- trigonal AlB2N3 (P3m1), at 5 GPa: MN12-SX computed direct gap E_g,dir 5.920 eV
- CaLaPdZn (F-43m): MACE-MPA-0 (machine-learned potential) polycrystalline P-wave velocity 3.504 km/s, polycrystalline transverse sound velocity 1.796 km/s, θ_D^el 205.5 K
- orthorhombic CaMg3O4 (Pmmm): DFT (r2SCAN) computed direct gap E_g,dir 4.871 eV
- rhombohedral IrRbS2 (R-3m): DFT (PBEsol) E_f -0.75 eV atom⁻¹